| Formula | System | Functional | Remark | Result |
|---|---|---|---|---|
| dissociation of adsorbed CH<sub>3</sub>OH into adsorbed CH<sub>2</sub>OH and H on F-precovered Mo(321) (10.8 F atoms per nm²) | 1.11 nm² of surface per periodic cell | harmonic transition-state theory on RPBE//rev-vdW-DF2 | - | log10 of the reverse rate constant in s⁻¹ at 300 °C, per site at unit coverages 7.9; log10 of the reactive sticking coefficient at 300 °C, neglecting site blocking by the layer -17.1 |
| N<sub>2</sub>O(ads) → NO(ads) + N(ads) on acetylacetonate-covered Ir(111) (3.1 ligands/nm²) | 1.61 nm² cell, acac: acetylacetonate | harmonic transition-state theory on optB88-vdW//rev-vdW-DF2 | the same calculation in rev-vdW-DF2 missed its lab check on clean surfaces' barriers; the layer rearranges into a lower form than its reference; the layer has a lower arrangement that the search missed; the barrier may be far too high, as the path may not begin at the reactant's lowest pose; the search may have missed a lower arrangement of the layer | log10 of the reverse rate constant in s⁻¹ at 300 °C, per site at unit coverages 0.0 |
| decomposition of *CH<sub>3</sub>OH to *CH<sub>3</sub> and *OH on C<sub>2</sub>H<sub>5</sub>-modified Ru(0001) (C<sub>2</sub>H<sub>5</sub> coverage 5.9 nm⁻²) | 1.02 nm² of surface per periodic cell | harmonic transition-state theory on RPBE//rev-vdW-DF2 | the program warned about an electronic state; a lower path, on which other bonds change too, may exist | log10 of the reverse rate constant in s⁻¹ at 300 °C, per site at unit coverages -6.7; log10 of the reactive sticking coefficient at 300 °C, neglecting site blocking by the layer -29.1 |